First-principles data

Task: estimate the MACE-MPA-0 (machine-learned potential) result for Cu3S2Se in #187.
Answer: lowest ω_opt(Γ) (< 0 if imaginary) -33.93 1/cm

Q: What does GFN1-xTB (tight binding) give for wurtzite gallium phosphide (+2% (10-10) biaxial strain)?
A: The lowest ω_opt(Γ) (< 0 if imaginary) is 73.92 1/cm.

Q: What does SevenNet-l3i5 (machine-learned potential) give for C2Mn6PtRu in #123?
A: The lowest ω_opt(Γ) (< 0 if imaginary) is 76.32 1/cm.

Q: What does PET-OMat-S (machine-learned potential) give for FeMnNi4Pt2 in #25?
A: The lowest ω_opt(Γ) (< 0 if imaginary) is 97.98 1/cm.

Task: estimate the SevenNet-l3i5 (machine-learned potential) result for Au2BiCoIn in #156.
Answer: lowest ω_opt(Γ) (< 0 if imaginary) 33.38 1/cm

Task: estimate the Stillinger-Weber (force field) result for Zn5HgS6 in P3m1.
Answer: lowest ω_opt(Γ) (< 0 if imaginary) 32.62 1/cm

Q: What does DFT-PBE give for CuPt-ordered GaInP2 in #160 (+0.75% (0001) biaxial strain)?
A: The lowest ω_opt(Γ) (< 0 if imaginary) is 65.07 1/cm.

Q: What does DFT-PBEsol give for As2Cs2Pd in #63?
A: The lowest ω_opt(Γ) (< 0 if imaginary) is 39.44 1/cm.